Simulation summary

Within r2SCAN+rVV10, the reaction Ru(tmm)(CO)3 → Ru(tmm)(CO)2* + CO (Ru(tmm)(CO)3 = tricarbonyl(trimethylenemethane)ruthenium) at a full inhibitor layer of aniline (bound by aniline → C6H6N* + H*; 1.7 per nm²) on bare a-HfO2 (1.19 nm² periodic slab model) (remark: not checked against measurements; an unconfirmed saddle; one patch of a glass that a learned potential made) is found to have a transition-state energy referenced to the reactants at infinite separation of 1.17 eV, an activation energy E_a referenced to the adsorbed state of 1.94 eV and a change in transition-state energy due to the inhibitor (inhibited − uninhibited, most favorable site on each) of 1.03 eV.